When the etch step HBr(g) → Br (on 3 Ir) + H (on 1 Ir) (HBr breaking its H-Br bond) on bare iridium (111) facet (surface area of 1.02 nm² per cell) is calculated with RPBE//r²SCAN+rVV10 (remark: not checked against measurements), the ΔE of the same dissociation (separated reactants → most stable product found, not necessarily bonded as written) is -0.96 eV.

We ran rev-vdW-DF2//r²SCAN+rVV10 on the etch step ClF3(g) → ClF (near the surface, with no covalent bond to it) + F (on 1 Hf and 1 O) + F (on 2 Hf) (ClF3 breaking its Cl-F bond) on bare (001) surface of monoclinic HfO₂ (surface area of 1.06 nm² per cell) (remark: not checked against measurements; the surface is metastable, as it has a lower form) and found that its ΔE of the same dissociation (separated reactants → most stable product found, not necessarily bonded as written) is -2.46 eV.